Relaxed structures from a DFT study of Hf on Al's site next to interstitial H in AlN (P63mc)

They can include metastable forms, forms that only their symmetry keeps from distorting, and reference structures, such as a clean host or a free molecule. Many lattices were held, and may come from another functional. Learned potentials proposed many of the starting structures, and made any amorphous part.

A supercell with the defect (79 Al, 1 H, 1 Hf and 80 N atoms, charge +1, net moment 1 μB), relaxed in HSE06:
161
Lattice="-12.4285 0 0 6.2142 -5.3817 9.9579 -1.5536 13.4542 0" pbc="T T T"
Al -10.887 4.503 0.001
Al -4.647 4.495 0.005
Al -1.554 4.484 0.005
Al -12.443 7.162 0.005
Al -6.202 7.157 0.004
Al -3.105 7.174 0.006
Al -10.909 9.809 0
Al -4.652 9.859 -0.001
Al -1.565 9.861 0.002
Al -12.491 12.558 0.001
Al -3.109 12.56 0.001
H -6.149 0.046 0.881
N -10.879 -0.898 1.896
N -4.654 -0.9 1.912
N -1.553 -0.894 1.899
N -9.32 1.796 1.894
N -6.212 1.803 1.912
N -3.106 1.792 1.897
N 0.002 1.793 1.897
N -10.875 4.486 1.899
N -7.77 4.485 1.897
N -4.657 4.488 1.908
N -1.553 4.484 1.907
N -9.322 7.177 1.896
N -6.211 7.17 1.907
N -3.106 7.175 1.911
N -0.005 7.17 1.907
N -10.879 9.863 1.896
N -7.767 9.866 1.892
N -4.659 9.865 1.904
N -1.557 9.867 1.906
N -7.784 -0.906 1.981
Al -10.877 0.899 2.492
Al -7.777 0.932 2.536
Al -4.644 0.907 2.511
Al -1.55 0.899 2.491
Al -9.324 3.597 2.493
Al -6.214 3.611 2.496
Al -3.105 3.587 2.489
Al 0.003 3.587 2.487
Al -10.874 6.278 2.487
Al -7.771 6.28 2.487
Al -4.656 6.281 2.5
Al -1.557 6.276 2.499
Al -9.323 8.966 2.489
Al -6.21 8.963 2.489
Al -3.106 8.965 2.497
Al -0.007 8.962 2.489
Al -10.917 11.636 2.527
Al -7.744 11.636 2.535
Al -4.642 11.654 2.496
Al -1.56 11.661 2.491
N -9.329 -1.797 4.406
N -6.211 -1.797 4.41
N -3.107 -1.787 4.388
N 0 -1.786 4.386
N -7.77 0.903 4.41
N -4.662 0.899 4.398
N -1.553 0.899 4.389
N 1.558 0.897 4.388
N -9.321 3.587 4.39
N -6.218 3.588 4.39
N -3.109 3.581 4.386
N 0.006 3.583 4.385
N -7.771 6.277 4.385
N -4.658 6.28 4.411
N -1.557 6.278 4.41
N 1.557 6.277 4.384
N -9.32 8.972 4.386
N -6.22 8.972 4.384
N -3.108 8.968 4.409
N 0.003 8.972 4.385
Al -7.772 -0.897 4.988
Al -4.658 -0.893 4.991
Al -1.552 -0.893 4.98
Al 1.55 -0.892 4.989
Al -9.328 1.799 4.992
Al -6.214 1.798 4.991
Al -3.104 1.792 4.984
Al 0.003 1.791 4.977
Al -7.772 4.486 4.98
Al -4.661 4.473 4.97
Al -1.551 4.468 4.963
Al 1.554 4.484 4.976
Al -9.322 7.175 4.974
Al -6.225 7.179 4.967
Al -3.107 7.175 4.995
Al 0.011 7.177 4.962
Al -7.77 9.861 4.99
Al -4.673 9.874 4.965
Al -1.544 9.876 4.965
Al 1.556 9.862 4.984
N -6.217 -3.587 6.885
N -3.127 -3.571 6.859
N 0.015 -3.573 6.86
N 3.114 -3.585 6.878
N -7.769 -0.897 6.883
N -4.666 -0.891 6.883
N -1.553 -0.897 6.88
N 1.558 -0.894 6.883
N -6.218 1.79 6.883
N -3.107 1.788 6.883
N 0.005 1.784 6.876
N 3.107 1.795 6.886
N -7.77 4.484 6.879
N -4.665 4.465 6.868
N -1.549 4.457 6.859
N 1.554 4.483 6.878
N -9.322 7.178 6.873
N -6.231 7.182 6.865
N 0.017 7.181 6.859
N -3.107 7.176 6.952
Al -1.505 6.244 7.395
Al -4.708 6.251 7.414
Al -3.112 9.031 7.397
Al 0.009 8.975 7.445
Al -6.217 -1.791 7.471
Al -3.114 -1.777 7.464
Al 0.007 -1.78 7.467
Al 3.109 -1.792 7.471
Al -7.771 0.895 7.473
Al -4.665 0.9 7.472
Al -1.55 0.898 7.468
Al 1.558 0.897 7.474
Al -6.225 3.578 7.468
Al -3.107 3.58 7.459
Al 0.011 3.572 7.462
Al 3.107 3.587 7.472
Al -7.78 6.277 7.462
Al 1.564 6.276 7.461
Al -6.22 8.974 7.461
Al 3.107 8.969 7.468
N 1.571 -4.474 9.344
N -1.572 -4.32 9.295
N -4.783 6.208 9.323
N -1.426 6.183 9.295
N -4.657 -4.486 9.368
N 4.664 -4.485 9.369
N -6.215 -1.791 9.372
N -3.121 -1.755 9.363
N 0.013 -1.764 9.369
N 3.11 -1.793 9.373
N -4.668 0.908 9.371
N -1.551 0.904 9.369
N 1.564 0.895 9.373
N 4.655 0.89 9.373
N -6.238 3.564 9.369
N -3.109 3.592 9.366
N 0.024 3.557 9.365
N 3.107 3.583 9.372
N -7.793 6.272 9.364
N 1.573 6.273 9.365
Al 0.031 -3.54 9.949
Hf -3.084 7.191 9.875
Al 0.049 7.18 9.949
Al -6.218 -3.582 9.957
Al 3.121 -3.581 9.955
Al -3.147 -3.521 9.955
Al -1.554 -0.885 9.955
Al -3.109 1.788 9.955
Al -1.519 4.417 9.953
